{"formula": "amorphous InGaZnO4", "case": "Zn atom (bonded to 5 O; to 6 O without the defect; 2.43 Å from the defect) at an O vacancy (charge +2; the missing O was bonded to 2 In, 1 Ga and 1 Zn; nearest metals In at 2.3 Å, Zn at 2.4 Å, In at 2.5 Å, Ga at 2.8 Å and Zn at 3.3 Å)", "xc": "r2SCAN", "remark": "not checked against measurements; a learned potential made the glass; without the cell's charged background, about 0.2 eV higher per unit of positive charge; with the core hole its sign may differ", "initial-state ΔBE(Zn 1s) vs. the Zn mean in the defect-free film [eV]": -0.01, "initial-state Zn 1s core-level binding energy shift relative to the same atom in the defect-free structure [eV]": 0.47}